{"formula": "titanium tantalum niobium carbide (TiTa2NbC4)", "sg": "#123", "case": "(110) surface, 4.4 Å slab", "xc": "r2SCAN", "surface energy σ [J m-2]": 1.85}
{"formula": "BaAg2GeS4(010) surface", "sg": "#23", "case": "10.3 Å slab", "xc": "PBEsol", "surface energy σ [J m-2]": 0.32}
{"formula": "molybdenum nitride (Mo3N2)", "sg": "#167", "case": "(10-11) surface, 6.2 Å slab", "xc": "BEEF-vdW", "remark": "doubtful: it includes the strain energy of another functional's geometry", "surface energy σ [J m-2]": 1.99}
{"formula": "cesium cobalt phosphide (CsCo2P2)", "sg": "#139", "case": "(101) surface, 14.1 Å slab", "xc": "SevenNet-0 (machine-learned potential)", "surface energy σ [J m-2]": 0.63}
{"formula": "TiTaNiAu", "sg": "P4mm", "case": "(110) surface, 6.7 Å film", "xc": "r2SCAN+rVV10", "surface energy σ [J m-2]": 2.38}
{"formula": "Ti3Cu2Al4", "sg": "C2/m", "case": "(110) surface, 11.2 Å film", "xc": "HSE06", "remark": "doubtful: it includes the strain energy of another functional's geometry", "surface energy σ [J m-2]": 2.02}
{"formula": "Pd6Au5In", "sg": "Immm", "case": "(001) surface, 12.5 Å film", "xc": "PBEsol", "surface energy σ [J m-2]": 1.50}
{"formula": "Zr6GeBi2(10-10) surface", "sg": "#189", "case": "13.2 Å slab", "xc": "r2SCAN", "surface energy σ [J m-2]": 1.34}
{"formula": "MnFeNiGa", "sg": "F-43m", "case": "(110) surface, 4.0 Å film", "xc": "r2SCAN", "remark": "doubtful: it includes the strain energy of another functional's geometry", "surface energy σ [J m-2]": 1.58}
{"formula": "Sr-Ga-Al compound SrGa2Al", "sg": "#62", "case": "(001) surface, 5.7 Å slab", "xc": "r2SCAN", "surface energy σ [J m-2]": 0.83}
{"formula": "titanium chromium carbide (Ti2Cr2C3)", "sg": "#12", "case": "(110) surface, 11.3 Å slab", "xc": "CHGNet 0.3.0 (machine-learned potential)", "surface energy σ [J m-2]": 2.15}
{"formula": "Rh-Sn compound RhSn", "sg": "#194", "case": "(11-20) surface, 7.8 Å slab", "xc": "PBEsol", "surface energy σ [J m-2]": 1.51}
{"formula": "platinum telluride (PtTe)", "sg": "#131", "case": "(101) surface, 3.4 Å slab", "xc": "PBEsol", "surface energy σ [J m-2]": 0.78}
{"formula": "Pb4S3Se", "sg": "P21/m", "case": "(010) surface, 10.5 Å film", "xc": "N12", "remark": "doubtful: it includes the strain energy of another functional's geometry", "surface energy σ [J m-2]": 0.30}
{"formula": "SrPd2In", "sg": "P63/mmc", "case": "(10-10) surface, 7.9 Å film", "xc": "HISS", "remark": "doubtful: it includes the strain energy of another functional's geometry", "surface energy σ [J m-2]": 1.06}
{"formula": "Pb4CdS3Se2", "sg": "I4mm", "case": "(100) surface, 4.2 Å film", "xc": "PET-MAD-S 1.6 (machine-learned potential)", "surface energy σ [J m-2]": 0.21}
{"formula": "lithium yttrium sulfide (LiYS2)", "sg": "#141", "case": "(100) surface, 10.8 Å slab", "xc": "r2SCAN+rVV10", "surface energy σ [J m-2]": 0.64}
{"formula": "InAl2C", "sg": "P63/mmc", "case": "(10-10) surface, 10.8 Å film", "xc": "HSE06", "remark": "doubtful: it includes the strain energy of another functional's geometry", "surface energy σ [J m-2]": 1.40}
{"formula": "TiSe (titanium monoselenide)", "sg": "#187", "case": "(11-20) surface, 11.8 Å slab", "xc": "SevenNet-l3i5 (machine-learned potential)", "surface energy σ [J m-2]": 0.89}
{"formula": "Cu-In compound Cu5In", "sg": "#65", "case": "(100) surface, 3.8 Å slab", "xc": "r2SCAN+SOC", "surface energy σ [J m-2]": 1.34}
{"formula": "Zr6PtPd", "sg": "I4/mmm", "case": "(100) surface, 4.7 Å film", "xc": "HSE06", "remark": "doubtful: it includes the strain energy of another functional's geometry", "surface energy σ [J m-2]": 1.55}
{"formula": "thallium zinc tin selenide (Tl2ZnSnSe4)", "sg": "#121", "case": "(100) surface, 12.0 Å slab", "xc": "r2SCAN+SOC", "remark": "doubtful: it includes the strain energy of another functional's geometry", "surface energy σ [J m-2]": 0.20}
{"formula": "PtB (platinum monoboride)", "sg": "#139", "case": "(100) surface, 3.8 Å slab", "xc": "TM", "remark": "doubtful: it includes the strain energy of another functional's geometry", "surface energy σ [J m-2]": 2.19}
{"formula": "Pd-Sn compound Pd8Sn", "sg": "#139", "case": "(110) surface, 5.9 Å slab", "xc": "SevenNet-l3i5 (machine-learned potential)", "surface energy σ [J m-2]": 1.40}